Computed values

Calculations on the etch step (*O)2SiF(OH) + HF(g) → (*O)SiF2(OH) + *OH (HF breaking the Si-O back bond) on OH-terminated α-quartz SiO₂(0001) (9.7 geminal silanols/nm²) (surface area of 1.44 nm² per cell) with r2SCAN+rVV10 yield an equilibrium length of the newly formed Si-F bond in the optimized product structure of 1.58 Å and an equilibrium length of the newly formed O-H bond in the optimized product structure of 0.96 Å.